According to r2SCAN, from the Fermi surface, β1-NiZn has a direction-averaged plasma frequency of 6.48 eV.